{"compound": "gas-phase reaction of Rh(CH2CHCH2)(CO) with SiH2Cl2 giving the oxidative-addition product RhH(CH2CHCH2)(SiHCl2)(CO)", "method": "ωB97X-D3(BJ)", "remark": "the bond is only partly broken in the product", "Si···H distance for the cleaved bond in the product [Å]": 1.88, "Mayer bond index for the cleaved Si-H bond in the product": 0.35, "new Rh–Si bond length in the product [Å]": 2.25, "Mayer bond index for the Rh-Si bond formed in the product": 0.90, "new Rh–H bond length in the product [Å]": 1.60, "Mayer bond index for the Rh-H bond formed in the product": 0.61}